Simulation summary

| compound | space group | case | theory | remark | result |
|---|---|---|---|---|---|
| zinc-blende cadmium telluride | F-43m, No. 216 | +2% biaxial strain in (110), no Poisson relaxation | GGA-PBEsol | - | elastic strain energy 7.668 meV/atom; average in-plane stress (tensile positive) 1.723 GPa |
| cubic CoNi3Si8 | Pm-3m, No. 221 | under uniaxial strain of -0.75% in the [110] direction | GFN1-xTB (tight binding) | - | elastic strain energy 0.152 meV/atom; uniaxial stress σ (positive in tension) -0.498 GPa |
| rhombohedral InGaNAs | R3m, No. 160 | -2% (0001) biaxial strain | r²SCAN | doubtful | elastic strain energy 8.677 meV/atom |
| Mo | Im-3m | -0.8% biaxial strain in the (111) plane | PET-OMAD-S (machine-learned potential) | - | elastic strain energy 1.937 meV/atom; average in-plane stress (tensile positive) -2.532 GPa |